First-principles data

SnGeSeTe in R3m, No. 160; LDA; volume 25.6 Å³/atom